Relaxed structures from a DFT study of CH3 adsorbed on Al/Ir-terminated IrAl(110) precovered with 9.8 Al per nm²

They can include metastable forms and reference structures, such as a clean host or a free molecule. Learned potentials proposed many of the starting structures, and made any amorphous part.

A slab (Al42CH3Ir32), relaxed in rev-vdW-DF2 with the first 32 atoms held:
78
Lattice="10.4141 0 0 -3.4714 9.8185 0 0 0 25" pbc="T T F"
Ir 0.868 1.227 6
Al 3.471 1.227 6
Ir 6.075 1.227 6
Al 8.678 1.227 6
Al 0 3.682 6
Ir 2.603 3.682 6
Al 5.207 3.682 6
Ir 7.81 3.682 6
Ir -0.868 6.136 6
Al 1.736 6.136 6
Ir 4.339 6.136 6
Al 6.943 6.136 6
Al -1.736 8.591 6
Ir 0.868 8.591 6
Al 3.471 8.591 6
Ir 6.075 8.591 6
Al 0 0 8.126
Ir 2.603 0 8.126
Al 5.207 0 8.126
Ir 7.81 0 8.126
Ir -0.868 2.455 8.126
Al 1.736 2.455 8.126
Ir 4.339 2.455 8.126
Al 6.943 2.455 8.126
Al -1.736 4.909 8.126
Ir 0.868 4.909 8.126
Al 3.471 4.909 8.126
Ir 6.075 4.909 8.126
Ir -2.603 7.364 8.126
Al 0 7.364 8.126
Ir 2.603 7.364 8.126
Al 5.207 7.364 8.126
Al 3.454 1.224 10.248
Ir 6.07 1.238 10.227
Ir 2.599 3.673 10.214
Al 5.208 3.708 10.25
Ir -0.875 6.138 10.237
Al 1.729 6.13 10.247
Ir 4.331 6.15 10.245
Ir 0.866 8.578 10.225
Ir 0.859 1.23 10.252
Al 8.679 1.229 10.287
Al -0.003 3.661 10.279
Ir 7.811 3.688 10.259
Al 6.95 6.142 10.282
Al -1.731 8.583 10.284
Al 3.475 8.606 10.263
Ir 6.083 8.598 10.254
Ir 4.324 2.494 12.343
Ir 0.912 4.952 12.338
Al 1.742 9.779 12.339
Ir 7.746 0.03 12.443
Ir 2.668 0.064 12.385
Al 6.905 2.461 12.37
Al -1.637 4.893 12.37
Al 3.453 4.878 12.397
Ir 6.035 4.958 12.448
Al -0.048 7.4 12.441
Ir 2.581 7.361 12.421
Al 5.192 7.38 12.355
Al -3.381 9.808 12.379
Ir 9.498 2.391 12.468
Al 1.692 2.503 12.485
Ir 7.791 7.332 12.451
Al 3.743 1.087 14.376
Al 1.656 6.04 14.395
Al 5.329 3.466 14.48
Al 3.684 8.362 14.488
Al 9.218 0.774 14.611
Al 7.561 5.714 14.596
Al 8.379 3.24 14.677
Al 6.719 8.168 14.665
Al 4.946 6.035 14.937
Al 6.554 1.092 14.989
C 1.152 6.109 16.294
H 0.052 6.156 16.37
H 1.481 5.197 16.818
H 1.573 6.976 16.824

A slab (Al42CH3Ir32), relaxed in rev-vdW-DF2 with the first 32 atoms held:
78
Lattice="10.4141 0 0 -3.4714 9.8185 0 0 0 25" pbc="T T F"
Ir 0.868 1.227 6
Al 3.471 1.227 6
Ir 6.075 1.227 6
Al 8.678 1.227 6
Al 0 3.682 6
Ir 2.603 3.682 6
Al 5.207 3.682 6
Ir 7.81 3.682 6
Ir -0.868 6.136 6
Al 1.736 6.136 6
Ir 4.339 6.136 6
Al 6.943 6.136 6
Al -1.736 8.591 6
Ir 0.868 8.591 6
Al 3.471 8.591 6
Ir 6.075 8.591 6
Al 0 0 8.126
Ir 2.603 0 8.126
Al 5.207 0 8.126
Ir 7.81 0 8.126
Ir -0.868 2.455 8.126
Al 1.736 2.455 8.126
Ir 4.339 2.455 8.126
Al 6.943 2.455 8.126
Al -1.736 4.909 8.126
Ir 0.868 4.909 8.126
Al 3.471 4.909 8.126
Ir 6.075 4.909 8.126
Ir -2.603 7.364 8.126
Al 0 7.364 8.126
Ir 2.603 7.364 8.126
Al 5.207 7.364 8.126
Al 3.454 1.224 10.248
Ir 6.07 1.238 10.227
Ir 2.599 3.673 10.214
Al 5.208 3.709 10.25
Ir -0.875 6.139 10.237
Al 1.729 6.13 10.247
Ir 4.331 6.15 10.246
Ir 0.866 8.578 10.225
Ir 0.859 1.23 10.252
Al 8.678 1.229 10.287
Al -0.003 3.661 10.279
Ir 7.81 3.688 10.259
Al 6.949 6.143 10.282
Al -1.731 8.583 10.283
Al 3.475 8.606 10.263
Ir 6.083 8.598 10.254
Ir 4.323 2.495 12.343
Ir 0.911 4.951 12.338
Al 1.742 9.779 12.339
Ir 7.745 0.03 12.443
Ir 2.668 0.064 12.384
Al 6.904 2.462 12.37
Al -1.638 4.892 12.37
Al 3.453 4.879 12.397
Ir 6.035 4.959 12.449
Al -0.049 7.401 12.441
Ir 2.581 7.36 12.422
Al 5.192 7.38 12.355
Al -3.382 9.808 12.379
Ir 9.497 2.391 12.467
Al 1.691 2.503 12.486
Ir 7.791 7.332 12.451
Al 3.742 1.088 14.376
Al 1.649 6.04 14.394
Al 5.329 3.467 14.481
Al 3.684 8.36 14.489
Al 9.219 0.774 14.611
Al 7.564 5.715 14.596
Al 8.378 3.239 14.677
Al 6.723 8.169 14.666
Al 4.952 6.037 14.939
Al 6.554 1.092 14.988
C 1.167 6.114 16.298
H 0.079 5.961 16.401
H 1.428 7.076 16.765
H 1.671 5.316 16.865

A slab (Al42CH3Ir32), relaxed in rev-vdW-DF2 with the first 32 atoms held:
78
Lattice="10.4141 0 0 -3.4714 9.8185 0 0 0 25" pbc="T T F"
Ir 0.868 1.227 6
Al 3.471 1.227 6
Ir 6.075 1.227 6
Al 8.678 1.227 6
Al 0 3.682 6
Ir 2.603 3.682 6
Al 5.207 3.682 6
Ir 7.81 3.682 6
Ir -0.868 6.136 6
Al 1.736 6.136 6
Ir 4.339 6.136 6
Al 6.943 6.136 6
Al -1.736 8.591 6
Ir 0.868 8.591 6
Al 3.471 8.591 6
Ir 6.075 8.591 6
Al 0 0 8.126
Ir 2.603 0 8.126
Al 5.207 0 8.126
Ir 7.81 0 8.126
Ir -0.868 2.455 8.126
Al 1.736 2.455 8.126
Ir 4.339 2.455 8.126
Al 6.943 2.455 8.126
Al -1.736 4.909 8.126
Ir 0.868 4.909 8.126
Al 3.471 4.909 8.126
Ir 6.075 4.909 8.126
Ir -2.603 7.364 8.126
Al 0 7.364 8.126
Ir 2.603 7.364 8.126
Al 5.207 7.364 8.126
Ir 0.861 1.229 10.237
Al 3.465 1.22 10.247
Ir 6.067 1.241 10.245
Ir 2.602 3.669 10.225
Al 1.719 6.133 10.248
Ir 4.334 6.147 10.227
Ir 0.863 8.582 10.214
Al 3.473 8.618 10.25
Al 8.685 1.233 10.282
Al 0.005 3.674 10.283
Al 5.21 3.697 10.263
Ir 7.818 3.689 10.254
Ir -0.877 6.139 10.252
Al 6.943 6.138 10.287
Al -1.739 8.57 10.279
Ir 6.075 8.597 10.259
Ir 2.647 0.042 12.338
Al 3.478 4.87 12.339
Ir 2.588 7.403 12.343
Ir 7.77 0.049 12.448
Al 1.687 2.491 12.442
Ir 4.316 2.452 12.422
Al 6.928 2.47 12.355
Al -1.646 4.899 12.379
Ir 6.01 4.939 12.442
Ir 0.932 4.973 12.384
Al 5.169 7.371 12.37
Al -3.373 9.802 12.37
Al 1.717 9.788 12.397
Ir 9.526 2.423 12.451
Ir 7.762 7.3 12.468
Al -0.044 7.412 12.485
Al 3.39 1.129 14.394
Al 2.006 5.997 14.376
Al 5.419 3.453 14.488
Al 3.593 8.376 14.48
Al 9.296 0.804 14.596
Al 7.481 5.683 14.61
Al 8.456 3.259 14.666
Al 6.643 8.149 14.677
Al 6.683 1.127 14.939
Al 4.817 6.002 14.99
C 2.895 1.198 16.296
H 1.796 1.275 16.376
H 3.199 0.273 16.81
H 3.341 2.048 16.832
